Calculated properties

| Formula | System | Theory | Remark | Core-level Zn 2p3/2 binding energy (from the vacuum level of the adsorbate-free surface, calibrated to one measured line) [eV] |
|---|---|---|---|---|
| ZnO(0001) (wurtzite, hydroxylated, 5.6 bridging OH/nm²) | surface Zn atom (bonded to 4 O; 1.3 Å below the adsorbate-free surface's top heavy atom; one of 3 alike) beside the adsorbed product of the step O-H* + InEt3 → O-InEt2* + C2H6, adsorbed at an areal density of 0.92/nm² | HSE06 ΔSCF on r²SCAN+rVV10 geometries | its lab check passed, but had no case like this; the slab has an unscreened polarization field; the slab's own field lowers the top's lines by roughly 0.2 eV against the substrate's; its calibration, in a metal, may not carry over; the product may have lower forms | 1024.72 |